First-principles data

Al2ScInO6 [I-42m], same cell size and shape as YScAl2O6 by DFT-PBE → effective mass of electrons 0.53 m0
NiPtPdFe3 [P3m1], same cell size and shape as Fe3CoPtNi by DFT (LDA) → spin polarisation near the Fermi level -10.47 %, largest on-site spin moment 2.584 μB
K2Br3 [R-3c], under 2 GPa pressure by DFT-PBEsol → cell volume per atom 30 Å³ per atom
PtWTa2Si4 [Pm] by DFT-PBE → shortest W–X distance (X in the first shell) 2.467 Å, longest W bond length in the first coordination shell 2.624 Å
NbSrO2Se [P4/mmm] by DFT (LDA) → cell volume per atom 17 Å³ per atom
SnSiO4 [Pmn21] by DFT-PBE → hole conductivity effective mass (directional harmonic mean) 1.644 m0
SnGe2N4 [Imma] by DFT (LDA) (remark: doubtful: it includes the strain energy of another functional's geometry) → formation energy -0.2 eV atom⁻¹
Ni3PtGe4 [Pm], +1.5% biaxial strain parallel to (100) by DFT-PBEsol → calculated electronic band gap 0.0 eV
Al2Ga5InSe8 [P3m1], +3% biaxial strain parallel to (0001) by PBE+D3(BJ) → cell volume per atom 26 Å³ per atom
Zr3HfSSe7 [P3m1] by PET-OMat-S+D3(BJ) (machine-learned potential) → formation energy -1.4 eV atom⁻¹
MoHfO5 [Pm], under 2.5 GPa pressure by DFT-HSE06 → calculated electronic band gap 2.4 eV
CuMgPBr [P4/mmm] by DFT-PBE → cell volume per atom 19 Å³ per atom